Si15As16P2S15 (P1) | rev-vdW-DF2 | net magnetic moment μ 0.0 μB/atom
PbNi6O7 (P4/nmm) | r2SCAN+U | net magnetic moment μ 0.0 μB/atom
orthorhombic Rb$_2$CrO$_4$ (Pnma, orthorhombic) | r2SCAN+U | net magnetic moment μ 0.0 μB/atom
brownmillerite-type Sr$_2$In$_2$O$_5$ | r2SCAN | net magnetic moment μ 0.0 μB/atom
triclinic Mg$_7$Be$_{15}$Ga$_2$Te$_{24}$ (P1, triclinic) | HSEsol | net magnetic moment μ 0.0 μB/atom
rhombohedral AlTe (R-3m, rhombohedral) | HSE06+D3 | net magnetic moment μ 0.0 μB/atom
monoclinic LaTaO$_4$ (C2/c, monoclinic) | HSEsol | net magnetic moment μ 0.0 μB/atom
rhombohedral ScHf$_2$In$_2$N$_2$ (R-3m, rhombohedral) | r2SCAN | net magnetic moment μ 0.0 μB/atom
rocksalt BaS (Fm-3m, cubic) | r2SCAN+rVV10 | net magnetic moment μ 0.0 μB/atom
tetragonal Y$_3$Si (P4$_2$/n, tetragonal) | r2SCAN | net magnetic moment μ 0.0 μB/atom
Cu2BeSiS4 (I-42m) | r2SCAN | net magnetic moment μ 0.0 μB/atom
La2Ir2O (Fd-3m) | r2SCAN | net magnetic moment μ 0.0 μB/atom
La17ScZn17GeSi18 (Pmm2) | r2SCAN | net magnetic moment μ 0.0 μB/atom
monoclinic Pt$_3$Ag$_2$Au$_4$ (C2/m, monoclinic) | r2SCAN+rVV10 | net magnetic moment μ 0.0 μB/atom
rhombohedral Al$_{11}$V$_4$O$_{24}$ (R3, rhombohedral) | HSE06 (remark: the magnetic order is undecided) | net magnetic moment μ 0.1 μB/atom
orthorhombic LaNiSn$_2$ (Cmcm, orthorhombic) | r2SCAN | net magnetic moment μ 0.0 μB/atom
tetragonal HfSiTe (P4/nmm, tetragonal) | vdW-DF-cx | net magnetic moment μ 0.0 μB/atom
tetragonal AcGe$_2$ (I4$_1$/amd, tetragonal) | r2SCAN | net magnetic moment μ 0.0 μB/atom
V2MoRu (Fm-3m) | r2SCAN+rVV10 | net magnetic moment μ 0.0 μB/atom
tetragonal CsTaO$_3$ (P4mm, tetragonal) | r2SCAN+rVV10 | net magnetic moment μ 0.0 μB/atom
hexagonal Sc$_2$Hf$_5$NbN$_8$ (P6$_3$/mmc, hexagonal) | r2SCAN | net magnetic moment μ 0.0 μB/atom
orthorhombic CrVO$_4$ (Imma, orthorhombic) | r2SCAN+U | net magnetic moment μ 0.0 μB/atom
hexagonal Fe$_6$Sb$_3$As (P6$_3$/m, hexagonal) | r2SCAN | net magnetic moment μ 1.6 μB/atom
hexagonal Au$_3$Ta$_7$O$_{19}$ (P6$_3$/m, hexagonal) | HSE06 | net magnetic moment μ 0.0 μB/atom